{"formula": "Ca2TeCl2", "sg": "P-3m1", "xc": "rev-vdW-DF2", "shear modulus (Hill average) [GPa]": 15.54, "Young's modulus (Hill average) [GPa]": 40.97, "elastic constant C11 [GPa]": 62.22, "elastic constant C12 [GPa]": 28.82, "elastic constant C13 [GPa]": 34.33}
{"formula": "SrMnIn3", "sg": "Pm-3m", "case": "-1% [001] uniaxial strain", "xc": "MACE-MPA-0+D3(BJ) (machine-learned potential)", "energy relative to the unstrained cell [meV/atom]": 1.061, "uniaxial stress, positive in tension [GPa]": -1.335}
{"formula": "Pb2Sn2HgS5", "sg": "Cm", "case": "+1% biaxial strain parallel to (001)", "xc": "PET-OMat-S (machine-learned potential)", "volume [Å³ per atom]": 27}
{"formula": "Al2Co5Ni", "sg": "I4/mmm", "xc": "BEEF-vdW", "volume [Å³ per atom]": 12}
{"formula": "RuFe3Ga4", "sg": "P4/mmm", "xc": "PET-OMat-S (machine-learned potential)", "formation energy [eV per atom]": -0.1}
{"formula": "Ni9AuSn2", "sg": "P4/mmm", "xc": "SevenNet-l3i5 (machine-learned potential)", "formation energy [eV per atom]": -0.1}
{"formula": "CaLaFe4Ge4", "sg": "P4/mmm", "xc": "PBEsol+SOC", "calculated band gap [eV]": 0.0}
{"formula": "Ti5In4Ga", "sg": "P4/mmm", "xc": "GGA-PBEsol", "volume [Å³ per atom]": 18}
{"formula": "NaLuAg2Cl6", "sg": "R3", "case": "at p = 6 GPa", "xc": "r²SCAN", "volume [Å³ per atom]": 22}
{"formula": "Ba2Al2P2O", "sg": "I4/mmm", "xc": "r²SCAN", "volume [Å³ per atom]": 24}
{"formula": "Co2PdSiO4", "sg": "Fmm2", "xc": "mBEEF", "volume [Å³ per atom]": 12}
{"formula": "Pt2Ni3Al5", "sg": "C2/m", "case": "-1.5% biaxial strain in the (001) plane", "xc": "r²SCAN", "density of states within about 0.2 eV of the Fermi level [states/eV per atom]": 0.368, "energy relative to the unstrained cell [meV/atom]": 6.421, "mean in-plane stress, positive in tension [GPa]": -5.405}
{"formula": "Cu2Ga2SSe3", "sg": "P1", "measured": "CuGaS0.5Se1.5 (alloy, I-42d): optical gap = 1.67 eV (absorption)", "xc": "HSE06", "calculated band gap [eV]": 1.5}
{"formula": "HfWO4", "sg": "P4/nmm", "case": "+2% biaxial strain in the (001) plane", "xc": "r²SCAN", "strain normal to the (001) plane [%]": -0.887}
{"formula": "Sr3Mg2Ag2Sb4", "sg": "P-3m1", "case": "cell parameters taken from Sr3Mg2Ag2As4", "xc": "r²SCAN", "mean distance to the nearest neighbour [Å]": 2.825, "mean distance from the Sb site to its first shell of neighbours [Å]": 2.688}
{"formula": "PrPtPdIn", "sg": "P63mc", "xc": "LDA", "density of states within about 0.2 eV of the Fermi level [states/eV per atom]": 3.389, "spin polarisation near the Fermi level [%]": 83.30, "largest spin moment on one atom [μB]": 1.943}
{"formula": "C2N2O6S2", "sg": "C2/c", "case": "at 3 GPa", "xc": "HSE06+D3(BJ)", "mean electron effective mass [electron masses]": 3.25}
{"formula": "CeFe2Zn3", "sg": "P6/mmm", "xc": "LDA", "density of states within about 0.4 eV of the Fermi level [states/eV per atom]": 1.437, "largest spin moment on one atom [μB]": 1.650}
{"formula": "TaMo8", "sg": "I4/mmm", "case": "at 4.5 GPa", "xc": "r²SCAN", "lattice constant a [Å]": 9.455, "lattice constant c [Å]": 3.153, "density [g/cm³]": 11.18, "mean distance to the nearest neighbour [Å]": 2.706, "shortest distance from Mo to its first shell of neighbours [Å]": 2.681, "longest distance from Mo to its first shell of neighbours [Å]": 2.754}
{"formula": "SnFeH", "sg": "Pmma", "xc": "r²SCAN", "remark": "doubtful", "orbital moment of the most magnetic element [μB]": 0.065}
{"formula": "ordered Cd0.5Mg0.5Se", "sg": "Cmc21", "xc": "HSE12s", "mean electron effective mass [electron masses]": 0.16}
{"formula": "CsHgInF6", "sg": "P312", "xc": "HSE06", "calculated band gap [eV]": 5.0}
{"formula": "Li2PbMnCl6", "sg": "P-1", "case": "120° magnetic spiral", "xc": "GGA-PBEsol", "mean distance to the nearest neighbour [Å]": 2.513}
{"formula": "BaLaZnNbO6", "sg": "P1", "xc": "r2SCAN0", "calculated band gap [eV]": 5.9}